Q: What does rev-vdW-DF2 give for Cl adsorbed on free-standing single-layer 2H-WS2 with 2% biaxial compressive strain (remark: not checked against measurements)?
A: The binding energy of the free neutral atom to the sheet (positive if bound) is 0.94 eV.